Simulation summary

gaseous Ge(O)H2, name: dihydridooxogermanium by ωB97X-D3(BJ) -> net atomic charge of germanium in the Hirshfeld scheme 0.52 e, net atomic charge of oxygen in the Hirshfeld scheme -0.45 e, Hirshfeld partial charge on each hydrogen atom -0.03 e